First-principles data

crystal	system	method	remark	result
reaction Ti(CH2)(CH3)Cp2* → Ti(CH3)Cp2* + CH2* on Si-terminated C49-TiSi2(021) (axes a < c < b)	-	rev-vdW-DF2	this method puts whole depositions too far uphill	energy change of the surface reaction, each species adsorbed on its own 0.27 eV
reaction C2H4* → 2 CH2* on Al-terminated D023-ZrAl3(110)	-	rev-vdW-DF2	not checked against measurements	energy change of the surface reaction, each species adsorbed on its own -0.59 eV
Ir(CH₂CHCHCH₂)(ad) + O(ad) → Ir(ad) + CH₂CHCH(CH₂)O(ad) on Ir(100)	-	rev-vdW-DF2	this method puts whole depositions too far uphill	energy change of the surface reaction, each species adsorbed on its own 0.55 eV
LaF₃(0001) surface	ligand transfer F* + MoO2Cl2 → Cl* + MoO2FCl, which hands Cl to a top La atom (originally bonded to 9 F), periodic surface cell, 1.33 nm² in area	RPBE//r2SCAN+rVV10	not checked against measurements; other bonds change too	E(separated products) − E(most strongly bound state found) 0.04 eV